When a freestanding ZrO₂ membrane with (001) faces and 6 cation layers, derived from the polar oIII polymorph (Pca2_1) (polarization along c, 1×2 surface cell, positive and negative polar surfaces bearing 2 OH⁻ and 2 H⁺ respectively, Sm-doped (2 on Zr sites, with 1 O vacancy, per 53 Å² cell), dopants in the surface cation layer on the negative side) is calculated with r2SCAN+rVV10 (remark: not checked against measurements), the mean Sm ECoN is 5.35, the average bond length d_avg at the Sm site is 2.295 angstrom, the mean Sm Bader charge is 2.15 e, the closest Sm···Sm contact distance is 5.20 angstrom, the closest Sm-to-O-vacancy distance is 1.84 angstrom and the average change in host bond vectors far from the dopant sites is 0.01 angstrom.